Computed values

transition-state theory on optB88-vdW//r2SCAN+rVV10 run on methylated amorphous SiO2 with 2.8 × 10¹⁴ Si-CH3/cm² and 1.4 × 10¹⁴ OH/cm² (SiOCH model), reaction O-H* + Ru(cymene)(chd) → O-Ru(chd)(cymene·H)* (Ru(cymene)(chd) = (1,3-cyclohexadiene)(p-cymene)ruthenium) at a full inhibitor layer of (dimethylamino)trimethylsilane (bound by SiMe3(NMe2) + H* → SiC3H9* + C2H7N; 0.7 per nm²), surface cell area 1.45 nm², p = 10 Pa (remark: not checked against measurements; an unconfirmed saddle; one patch of a glass that a learned potential made; the slab may have a lower form; with estimated vibrations) finished: log10 k_fwd (k_fwd in s⁻¹, adsorbed reactant) at 250 °C = -7.8